Calculated properties

clean W(110) surface, reaction Al(iBu)3 → Al(iBu)2* + iBu* (Al(iBu)3 = triisobutylaluminium) at a full inhibitor layer of butanethiol (bound by BuSH → C4H9S* + ½ H2; 6.1 per nm²), surface cell area 1.48 nm² by rev-vdW-DF2//r²SCAN+rVV10 (remark: not checked against measurements; from a constrained structure, not a true saddle) => saddle-point energy relative to the isolated reactants 11.19 eV, ETS − EIS, with the adsorbed state as initial state (IS) 11.68 eV, ΔETS, inhibited minus uninhibited surface, each at its best site 13.77 eV
amorphous Al2O3 surface with an OH density of 7.2 nm⁻², (cyclopentadienyl)indium adsorbed on a full inhibitor layer of aniline (bound by aniline + OH* → C6H6N* + H2O; 4.5 per nm²), less one molecule per cell,, surface cell area 1.11 nm² by ωB97M-V//r²SCAN+rVV10 (remark: not checked against measurements; one patch of a glass that a learned potential made; the slab has a lower form) => molecular adsorption energy (negative if bound) -0.49 eV
clean (100) surface of TiN, reaction Ru(EtCp)(NC4H4) → C11H12NRu* + H* (by C-H scission, on the surface's metal atoms; Ru(EtCp)(NC4H4) = (ethylcyclopentadienyl)(pyrrolyl)ruthenium), surface cell area 1.16 nm² by RPBE//r²SCAN+rVV10 (remark: r2SCAN+rVV10 missed its lab check on barriers; a structure isn't fully relaxed) => saddle-point energy relative to the isolated reactants 1.90 eV, highest barrier measured from an on-path minimum 2.01 eV
clean Cu(111) surface, reaction MoCl5 → MoCl4* + Cl* at a full inhibitor layer of acetic acid (bound by AcOH → C2H3O2* + ½ H2; 6.7 per nm²), less one molecule per cell,, in-plane cell area 1.48 nm², pressure of the gas 10 Pa by transition-state theory on r²SCAN+rVV10 (remark: not checked against measurements; from a constrained structure, not a true saddle; the adsorbed precursor is ionized, so this holds only at about one per cell; the inhibitors move aside, over an unknown barrier; the top may be a constrained point on the way into the layer; with estimated vibrations) => Arrhenius activation energy of the reaction from the adsorbed state at 400 °C 0.14 eV, log10 of the pre-exponential factor for the reaction from the adsorbed state in s⁻¹ at 400 °C 12.7
OH-covered wurtzite CoO(0001) (5.7 bridging OH/nm²) as a model for the native oxide on Co, tricarbonyl(trimethylenemethane)ruthenium adsorbed on a full inhibitor layer of butanethiol (bound by BuSH + OH* → C4H9S* + H2O; 5.7 per nm²), less one molecule per cell,, in-plane cell area 1.40 nm², pressure of the gas 10 Pa by transition-state theory on optB88-vdW//r²SCAN+rVV10 (remark: not checked against measurements; this method nearly closes the oxide's gap; with estimated vibrations) => log₁₀ of the equilibrium fractional surface coverage of the undissociated molecule at 250 °C, reactions excluded -8.1
amorphous HfO2 surface with an OH density of 6.7 nm⁻², tris(methylcyclopentadienyl)yttrium adsorbed on a full inhibitor layer of butanethiol (bound by BuSH + OH* → C4H9S* + H2O; 3.3 per nm²), surface cell area 1.19 nm² by HSE06-D3(BJ)//r²SCAN+rVV10 (remark: not checked against measurements; crowded by its periodic images; one patch of a glass that a learned potential made) => molecular adsorption energy (negative if bound) -0.92 eV
bare Ru(0001), reaction Hf(NMe2)4 → Hf(NMe2)3* + NMe2* (Hf(NMe2)4 = tetrakis(dimethylamido)hafnium) at a full inhibitor layer of (dimethylamino)dimethyl(octyl)silane (bound by SiMe2(nOct)(NMe2) → SiC12H28N* + ½ H2; 1.9 per nm²), less one molecule per cell,, 1.57 nm² cell by r²SCAN+rVV10 (remark: the reference layer relaxed to a lower form) => net Bader charge of the reacting Hf atom at the TS 2.29 e, net Bader charge of the reacting N atom at the TS -1.15 e
amorphous MoO3 with 4.1 OH per nm² (a model of molybdenum's native oxide), reaction O-H* + Ru(EtCp)2 → O-Ru(EtCp)* + EtCpH (Ru(EtCp)2 = bis(ethylcyclopentadienyl)ruthenium) at a full inhibitor layer of bis(dimethylamino)dimethylsilane (bound by SiMe2(NMe2)2 + H* → SiC4H12N* + C2H7N; 2.0 per nm²), 1.46 nm² cell, gas at 10 Pa by transition-state theory on HSE06-D3(BJ)//r²SCAN+rVV10 (remark: not checked against measurements; a higher saddle may lie on the way; a spectator ligand has slipped on or left its metal; a structure isn't fully relaxed; no saddle was found; one patch of a glass that a learned potential made; the products lie above the transition state; with estimated vibrations) => common logarithm of the net per-site reaction rate in s⁻¹ at 150 °C, competition from other reactions ignored -30.0, common logarithm of the net per-site reaction rate in s⁻¹ at 250 °C, competition from other reactions ignored -24.4, common logarithm of the net per-site reaction rate in s⁻¹ at 350 °C, competition from other reactions ignored -20.6
amorphous SiO2 surface with an OH density of 4.1 nm⁻², RuO4 adsorbed on a full inhibitor layer of (dimethylamino)dimethyl(octyl)silane (bound by SiMe2(nOct)(NMe2) + H* → SiC10H23* + C2H7N; 2.8 per nm²), surface cell area 1.45 nm² by transition-state theory on HSE06-D3(BJ)//r²SCAN+rVV10 (remark: not checked against measurements; one patch of a glass that a learned potential made; the slab has a lower form; with estimated vibrations) => activation energy for molecular desorption from the Arrhenius equation at 250 °C 0.51 eV, lg(k_des/s⁻¹), molecular desorption, T = 150 °C 9.3, lg(k_des/s⁻¹), molecular desorption, T = 250 °C 10.5, lg(k_des/s⁻¹), molecular desorption, T = 350 °C 11.2
clean Mo(110) surface, reaction AlCl3 → AlCl* + Cl* + Cl* at a full inhibitor layer of aniline (bound by aniline → C6H6N* + ½ H2; 2.6 per nm²), less one molecule per cell,, in-plane cell area 1.54 nm², pressure of the gas 10 Pa by transition-state theory on optB88-vdW//r²SCAN+rVV10 (remark: not checked against measurements; with estimated vibrations) => log10[k(250 °C)/s⁻¹] for the adsorbed precursor state reacting 9.1
Si(100)-(2×1) with one Si–NH2 and one Si–H per dimer and all Si–NH2 sites along the same edge of the row, reaction Ru(dmbd)(CO)3 → Ru(dmbd)(CO)2* + CO (Ru(dmbd)(CO)3 = tricarbonyl(2,3-dimethylbutadiene)ruthenium), in-plane cell area 1.18 nm², pressure of the gas 10 Pa by transition-state theory on HSE06-D3(BJ)//r²SCAN+rVV10 (remark: r2SCAN+rVV10 missed its lab check on sticking probabilities) => common logarithm of the net per-site reaction rate in s⁻¹ at 150 °C, competition from other reactions ignored -13.4, common logarithm of the net per-site reaction rate in s⁻¹ at 250 °C, competition from other reactions ignored -11.0, common logarithm of the net per-site reaction rate in s⁻¹ at 350 °C, competition from other reactions ignored -9.4, common logarithm of the net per-site reaction rate in s⁻¹ at 450 °C, competition from other reactions ignored -8.2
amorphous Si3N4 with surface densities of 4.3 NH2 and 4.3 NH per nm², reaction C8H18O3P* + H2O → OctPO3H2 + OH* at a full inhibitor layer of octylphosphonic acid (bound by OctPO3H2 + NH2* → PC8H18O3* + NH3; 4.3 per nm²), surface cell area 1.16 nm² by r²SCAN+rVV10 (remark: this method missed its lab check on layers' densities and losses; its edge-sharing tetrahedra may be unusually reactive; one patch of a glass that a learned potential made; the slab has a lower form) => ETS − EIS, with the adsorbed state as initial state (IS) 1.28 eV, saddle-point energy relative to the isolated reactants 1.02 eV, ΔEr for forming the adsorbed products from the non-interacting reactants 0.03 eV, reaction energy including product desorption, relative to the separated reactants 1.98 eV, energy cost of desorbing the volatile by-product 1.94 eV
native W oxide modelled as amorphous WO3 at an OH density of 4.1 nm⁻², after the reaction O-H* + MoO2Br2 → O-MoO2Br* + HBr, reaction MoO2Br* + H2 → MoHOBr(OH)*, surface cell area 1.46 nm² by r²SCAN+rVV10 (remark: not checked against measurements; one patch of a glass that a learned potential made) => ETS − EIS, with the adsorbed state as initial state (IS) 1.44 eV, saddle-point energy relative to the isolated reactants 1.33 eV, ΔEr for forming the adsorbed products from the non-interacting reactants 0.23 eV